Simulation summary

Calculations on LaCuGa6 [P4/mmm, #123] with AM05 yield a density of electronic states g(E) within roughly 0.4 eV on either side of the Fermi level of 0.258 states/eV per atom.

With HSEsol, we obtain for Sr3ScTi2O9 [P-3m1, #164] a density of electronic states g(E) within roughly 0.4 eV on either side of the Fermi level of 0.332 states/eV per atom.

With DFT (PBEsol), we obtain for Fe5Sb4 [Imm2, #44] a density of electronic states g(E) within roughly 0.4 eV on either side of the Fermi level of 0.843 states/eV per atom, a spin polarization near EF of -32.79 % and a maximum spin magnetic moment on a single atom of 2.090 Bohr magnetons.

With DFT (PBEsol), we obtain for Nb4WAl [C2/m, #12] a density of electronic states g(E) within roughly 0.4 eV on either side of the Fermi level of 0.954 states/eV per atom.

With r2SCAN meta-GGA, we obtain for the Vac_Ge^0 defect (site 2 of 3) in La2Pt3AgGe4 [P-4m2, #115] (supercell of 30 atoms) a density of electronic states g(E) within roughly 0.4 eV on either side of the Fermi level of 0.461 states/eV per atom.

With SCAN, we obtain for a neutral Sn-on-Rh antisite in Rh3Sn [P63/mmc] (24-atom cell) a density of electronic states g(E) within roughly 0.4 eV on either side of the Fermi level of 0.728 states/eV per atom.

With N12, we obtain for a neutral Ag vacancy (site 2 of 3) in Au6Ag5Ge [Immm] (36-atom cell) a density of electronic states g(E) within roughly 0.4 eV on either side of the Fermi level of 0.306 states/eV per atom.

Calculations on the Ti_Mo defect in ZrNbMoN3 [P-3m1, #164] (1 of 8 replaced) with r2SCAN meta-GGA yield a density of electronic states g(E) within roughly 0.4 eV on either side of the Fermi level of 0.378 states/eV per atom.

With r2SCAN meta-GGA, we obtain for the Vac_Au^0 defect (site 3 of 3) in Au5Ag [P4/mmm, #123] (supercell of 24 atoms) a density of electronic states g(E) within roughly 0.4 eV on either side of the Fermi level of 0.284 states/eV per atom.

Calculations on the Vac_Hf^0 defect in Hf2Mo4CN5 [C2, #5] (supercell of 36 atoms) with DFT (PBEsol) yield a density of electronic states g(E) within roughly 0.4 eV on either side of the Fermi level of 0.328 states/eV per atom.

With SOGGA, we obtain for Sc5PdGa4 [P4/mmm, #123] a density of electronic states g(E) within roughly 0.4 eV on either side of the Fermi level of 0.570 states/eV per atom.

With DFT-LDA, we obtain for Ni2AuIn2 [P3m1] a density of electronic states g(E) within roughly 0.4 eV on either side of the Fermi level of 0.572 states/eV per atom.

With DFT (PBEsol), we obtain for Ti6PtAu [Pm-3, #200] a density of electronic states g(E) within roughly 0.4 eV on either side of the Fermi level of 1.140 states/eV per atom.

Calculations on the Y_Zn^0 defect in YRuZn4 [F-43m, #216] (supercell of 24 atoms) with DFT (PBEsol) yield a density of electronic states g(E) within roughly 0.4 eV on either side of the Fermi level of 0.378 states/eV per atom.

Calculations on the Vac_Hf^0 defect in HfTi2C3 [I4/mmm, #139] (supercell of 30 atoms) with r²SCAN+D3(BJ)+SOC yield a density of electronic states g(E) within roughly 0.4 eV on either side of the Fermi level of 0.235 states/eV per atom.

Calculations on cubic TiAl3 with rMS-RPBEl yield a density of electronic states g(E) within roughly 0.4 eV on either side of the Fermi level of 0.544 states/eV per atom.

With r2SCAN meta-GGA, we obtain for the As_N defect in Nb2CN [Cmc2_1, #36] (1 of 8 replaced) a density of electronic states g(E) within roughly 0.4 eV on either side of the Fermi level of 0.519 states/eV per atom.

With r²SCAN+rVV10, we obtain for Ta4Co7Ag [R-3m] a density of electronic states g(E) within roughly 0.4 eV on either side of the Fermi level of 1.060 states/eV per atom, a spin polarization near EF of -1.91 % and a maximum spin magnetic moment on a single atom of 1.643 Bohr magnetons.

Calculations on Ni5Hg [Cmmm, #65] with DFT (PBEsol) yield a density of electronic states g(E) within roughly 0.4 eV on either side of the Fermi level of 1.493 states/eV per atom, a spin polarization near EF of -50.30 %, a Hill shear modulus of 72.53 GPa, a Young's modulus (Voigt–Reuss–Hill average) of 193.6 GPa, a maximum spin magnetic moment on a single atom of 0.527 Bohr magnetons and a Poisson's ratio (Hill) of 0.335.

With HSE06 hybrid DFT, we obtain for HfTiMo2N2 [Imma, #74] a density of electronic states g(E) within roughly 0.4 eV on either side of the Fermi level of 0.361 states/eV per atom and an alloy formation enthalpy from the P4/nmm parent compounds HfMoN and TiMoN of 25.52 meV per atom.

With HSE06 hybrid DFT, we obtain for the Vac_Ta^0 defect (next to 4 Mo, 4 Ta and 6 W) in Ta2W3Mo3 [Pmm2, #25] (supercell of 32 atoms) a density of electronic states g(E) within roughly 0.4 eV on either side of the Fermi level of 0.451 states/eV per atom.

Calculations on LaY3Te4 [Cmmm, #65] with r²SCAN+rVV10 yield a density of electronic states g(E) within roughly 0.4 eV on either side of the Fermi level of 0.598 states/eV per atom.

Calculations on Au substituting for Cu in Pd3CuGa2 [C2/c] (1 in 4) with DFT (PBEsol) yield a density of electronic states g(E) within roughly 0.4 eV on either side of the Fermi level of 0.261 states/eV per atom.

Calculations on the Vac_Ti^0 defect in TiNbWN3 [P-6, #174] (supercell of 36 atoms) with HSE06 hybrid DFT (remark: doubtful: the average over energy may be far from the value at the Fermi level itself, and can even change the other way) yield a density of electronic states g(E) within roughly 0.4 eV on either side of the Fermi level of 0.093 states/eV per atom.

Calculations on the C_i^0 defect in Pd5Au [C2/m, #12] (supercell of 36 atoms) with r2SCAN meta-GGA yield a density of electronic states g(E) within roughly 0.4 eV on either side of the Fermi level of 1.297 states/eV per atom.

With r²SCAN+rVV10, we obtain for the Rb_Cs defect in Cs2KNiF6 [Fm-3m, #225] (1 of 8 replaced) a density of electronic states g(E) within roughly 0.4 eV on either side of the Fermi level of 0.438 states/eV per atom, a spin polarization near EF of -48.15 %, a cell spin magnetic moment of 11.99 Bohr magnetons and a maximum spin magnetic moment on a single atom of 2.191 Bohr magnetons.

With HISS, we obtain for the Vac_Ta^0 defect in TiHfTaSe6 [P1, #1] (supercell of 36 atoms) a density of electronic states g(E) within roughly 0.4 eV on either side of the Fermi level of 0.203 states/eV per atom.

Calculations on the Br_S defect (site 2 of 2) in Y4AgSeS2 [P2/m, #10] (1 of 8 replaced) with r2SCAN meta-GGA yield a density of electronic states g(E) within roughly 0.4 eV on either side of the Fermi level of 0.513 states/eV per atom.

With r²SCAN+D3(BJ), we obtain for HfNiBi [Pmma, #51] (remark: doubtful: the average over energy may be far from the value at the Fermi level itself, and can even change the other way) a density of electronic states g(E) within roughly 0.4 eV on either side of the Fermi level of 0.549 states/eV per atom.

Calculations on LaB7C [P-6m2] with DFT (PBEsol) yield a density of electronic states g(E) within roughly 0.4 eV on either side of the Fermi level of 0.382 states/eV per atom and a maximum zone-centre vibrational frequency of the computational cell of 1112 1/cm.

Calculations on the Sn_Al defect in Ag7Al [Fm-3m, #225] (1 of 4 replaced) with HSE06 hybrid DFT yield a density of electronic states g(E) within roughly 0.4 eV on either side of the Fermi level of 0.204 states/eV per atom.

Calculations on Na2CoSe2 [Ibam] with GAM (remark: not the ground state) yield a density of electronic states g(E) within roughly 0.4 eV on either side of the Fermi level of 0.556 states/eV per atom, a spin polarization near EF of -82.96 % and a maximum spin magnetic moment on a single atom of 2.161 Bohr magnetons.